orthorhombic ReRh (Pnma) by DFT (r2SCAN) -> density 17.11 g/cm³, energy above competing phases 9 meV/atom, cohesive energy 6.60 eV/atom, states at Fermi level 0.57 per eV per atom
hexagonal Ni5Ge2Bi (P63/mmc) by r²SCAN+rVV10 -> density 10.09 g/cm³, energy above competing phases 74 meV/atom, cohesive energy 4.57 eV/atom, states at Fermi level 0.54 per eV per atom
NaNbTe2 (P-6m2) by r²SCAN+rVV10 -> density 6.10 g/cm³, energy above competing phases 21 meV/atom, cohesive energy 3.98 eV/atom
hexagonal HfTaMn4 (P-6m2) by DFT (r2SCAN) -> density 10.68 g/cm³, energy above competing phases 2 meV/atom, cohesive energy 4.68 eV/atom, states at Fermi level 0.50 per eV per atom
orthorhombic LaSnTaO6 (Pna21) by DFT (r2SCAN) -> density 7.44 g/cm³, cohesive energy 6.54 eV/atom
CsIr3O6 (Cmcm) by DFT (r2SCAN) -> density 7.63 g/cm³, energy above competing phases 72 meV/atom, cohesive energy 4.87 eV/atom, states at Fermi level 0.82 per eV per atom
Pd5Pt3SiAs15 (R3) by DFT (r2SCAN) -> density 8.68 g/cm³, energy above competing phases 23 meV/atom, cohesive energy 3.96 eV/atom, states at Fermi level 0.25 per eV per atom
cubic LiThPtIn (F-43m) by DFT (r2SCAN) -> density 11.03 g/cm³, energy above competing phases 76 meV/atom, cohesive energy 4.71 eV/atom